* YRu2P2 (space group No. 139), cell parameters taken from ScRu2P2: DFT (PBEsol) DOS within ~0.2 eV of EF 0.355 states/eV per atom
* ZrTi2N (space group No. 65), cell parameters taken from ZrTi2O: OFR2 DOS within ~0.2 eV of EF 0.462 states/eV per atom, average vF 3.609 10⁵ m/s
* LaZrCu2Ga2 (space group No. 187): DFT (PBEsol) DOS within ~0.2 eV of EF 0.922 states/eV per atom, polycrystalline shear modulus in the Voigt-Reuss-Hill approximation 47.52 GPa, VRH Young's modulus 122.5 GPa, single-crystal elastic constant C11 185.8 GPa, single-crystal elastic constant C12 62.39 GPa, single-crystal elastic constant C13 66.99 GPa
* YNiAl5 (space group No. 123): vdW-DF-cx DOS within ~0.2 eV of EF 0.332 states/eV per atom
* Ti2HfRh3 (space group No. 123), cell parameters taken from Ti2NbRh3: DFT-LDA DOS within ~0.2 eV of EF 0.973 states/eV per atom
* ZrVSb (space group No. 139): HSE06 hybrid DFT DOS within ~0.2 eV of EF 0.430 states/eV per atom
* VTi2SiC4 (space group No. 156), [11-20] axis strained uniaxially by -1%: r2SCAN meta-GGA DOS within ~0.2 eV of EF 0.321 states/eV per atom, strain energy 0.910 meV/atom, uniaxial stress σ (positive in tension) -2.484 GPa
* Hg2Ga2S3Te (space group No. 156), pressurized to 1 GPa: DFT-LDA DOS within ~0.2 eV of EF 0.478 states/eV per atom
* boron phosphide (space group No. 187): r2SCAN meta-GGA DOS within ~0.2 eV of EF 0.276 states/eV per atom, average vF 15.40 10⁵ m/s, energy difference ΔE with respect to the zincblende phase 1481 meV/atom
* ZrNbN2 (space group Pmma): r2SCAN+D3(BJ) DOS within ~0.2 eV of EF 0.422 states/eV per atom
* tantalum disilicide (space group No. 63): HSE06 hybrid DFT DOS within ~0.2 eV of EF 0.329 states/eV per atom
* LaNiCuGa (space group R3m), +3% uniaxial strain along [1-100]: r2SCAN meta-GGA DOS within ~0.2 eV of EF 0.674 states/eV per atom, average vF 3.988 10⁵ m/s, strain energy 5.530 meV/atom, uniaxial stress σ (positive in tension) 3.046 GPa
* Sr2Fe2OS2Cl2 (space group No. 139), +2% [001] uniaxial strain, lateral dimensions fixed: r2SCAN+SOC DOS within ~0.2 eV of EF 0.321 states/eV per atom, largest atomic spin magnetic moment 3.577 μB, magnitude of the largest atomic orbital magnetic moment 0.041 μB
* Gd3ScO (space group No. 221), -1.2% equibiaxial strain in (001): DFT (PBEsol) (remark: not the ground state) DOS within ~0.2 eV of EF 0.995 states/eV per atom, spin polarization P close to the Fermi level -27.64 %, largest atomic spin magnetic moment 6.959 μB, strain energy 2.274 meV/atom, mean in-plane normal stress in the tension-positive convention -1.448 GPa
* ZrTaNb2Ge2 (space group No. 99): HSE06 hybrid DFT DOS within ~0.2 eV of EF 0.260 states/eV per atom, single-crystal elastic constant C11 210.6 GPa, single-crystal elastic constant C12 223.1 GPa, single-crystal elastic constant C13 92.92 GPa, single-crystal elastic constant C33 368.9 GPa, single-crystal elastic constant C44 5.38 GPa
* D019 MoIr3, ε_biax = +2.4% in the (11-20) plane, all other strains zero: OFR2 DOS within ~0.2 eV of EF 0.651 states/eV per atom, strain energy 42.02 meV/atom, mean in-plane normal stress in the tension-positive convention 18.81 GPa
* Mo2Ta2C3 (space group No. 12): optB86b-vdW DOS within ~0.2 eV of EF 0.417 states/eV per atom
* SrAu2Si2 (space group No. 139), cell parameters taken from SrCu2Si2: r2SCAN meta-GGA DOS within ~0.2 eV of EF 0.240 states/eV per atom, Drude ħω_p (rms average over x, y and z) 5.916 eV, free-carrier plasma energy in the ab plane 5.701 eV, c-axis Drude plasma frequency 6.324 eV, direction-averaged ρλ 14.04 10⁻¹⁶ Ω m², product of resistivity and electron mean free path in the ab plane 15.27 10⁻¹⁶ Ω m²
* B20 nickel monosilicide (space group No. 198), [111] axis strained uniaxially by +1.2%: HSEsol DOS within ~0.2 eV of EF 0.240 states/eV per atom, strain energy 1.183 meV/atom, uniaxial stress σ (positive in tension) 2.635 GPa
* CuSn2Sb (space group No. 166), cell parameters taken from AuSn2Sb: DFT (PBEsol) DOS within ~0.2 eV of EF 0.524 states/eV per atom, average vF 8.689 10⁵ m/s, Drude ħω_p (rms average over x, y and z) 7.743 eV, c-axis Drude plasma frequency 8.625 eV, direction-averaged ρλ 8.957 10⁻¹⁶ Ω m², product of resistivity and electron mean free path in the ab plane 9.732 10⁻¹⁶ Ω m²
* Ti2Mo2Rh (space group I4/mmm): HSE06 hybrid DFT DOS within ~0.2 eV of EF 0.261 states/eV per atom
* PtPdIn (space group No. 12): v2-sregTM DOS within ~0.2 eV of EF 0.322 states/eV per atom
* Y2PdGa (space group Amm2): DFT (PBEsol) DOS within ~0.2 eV of EF 0.858 states/eV per atom, average vF 2.691 10⁵ m/s, polycrystalline shear modulus in the Voigt-Reuss-Hill approximation 25.35 GPa, VRH Young's modulus 68.65 GPa, Drude ħω_p (rms average over x, y and z) 2.837 eV, direction-averaged ρλ 18.10 10⁻¹⁶ Ω m²
* WOF3 (space group No. 63), +0.8% equibiaxial strain in (100): rVV10 DOS within ~0.2 eV of EF 0.878 states/eV per atom, strain energy 2.084 meV/atom, mean in-plane normal stress in the tension-positive convention 3.156 GPa